{"compound": "brownmillerite-type Ca2FeGaO5", "system": "at T = 600 K", "method": "r2SCAN+U", "third- to second-order force ratio F3/F2 in percent at classical thermal displacements": 24, "percent of heat-carrying phonon scattering due to four-phonon processes": 13, "percentage contribution of tunneling to thermal conductivity": 44}
{"compound": "tetragonal WO3", "space_group": "P4/ncc", "method": "HSE06", "optical dielectric constant": 5.26, "refraction index": 2.29, "refractive index anisotropy (Δn)": 0.386, "sub-gap reflectivity R": 0.154, "αel [Å³ per formula unit]": 7.58, "expt.": "WO3 (P21/c): electronic permittivity 5 (300 K), refractive index 2.5 (single crystal, 298 K, mean of principal indices, modified Chaulnes method), size of the birefringence 0.42 (single crystal, 298 K, maximum birefringence, modified Chaulnes method)"}